First-principles data

* trigonal InAl$_5$P$_4$Sb$_2$ in #156, Sn$_{\mathrm{Al}}$ defect (site 1 of 5), 1 of 15 replaced: r²SCAN+SOC density of states within about 0.4 eV of the Fermi level 0.099 states/eV per atom
* TiVRuSn in F-43m: PBEsol elastic Debye temperature 422.2 K
* monoclinic ordered Sc$_{1.5}$In$_{0.5}$HfN$_3$ in #6, neutral B$_{\mathrm{i}}$ defect, periodic cell with 24 atoms: HSE06 density of states within about 0.4 eV of the Fermi level 0.143 states/eV per atom
* YbCuPbSe3 in Cmcm, neutral Pb vacancy, 36-atom cell: r2SCAN (remark: doubtful) density of states within about 0.4 eV of the Fermi level 2.020 states/eV per atom
* langasite-type Ba$_3$Ga$_3$Si$_2$NbO$_{14}$, H$_{\mathrm{O}}$ defect (site 1 of 3), H doping level: 7.14%: PBEsol (remark: doubtful) net spin moment of the cell 0.500 μB, largest spin moment on one atom 0.250 μB
* B20 PtAl in P213, Ir substituting for Pt, 1 in 16: PBEsol substitution energy 0.74 eV
* monoclinic ordered ScIn$_2$Te$_{1.5}$S$_{2.5}$ in #6: rev-vdW-DF2 volume 27.7 Å³ per atom
* quaternary Heusler CrFeCoGe in F-43m, (110) surface, 8.0 Å film: PBEsol (remark: doubtful) magnetic moment 0.42 μB per atom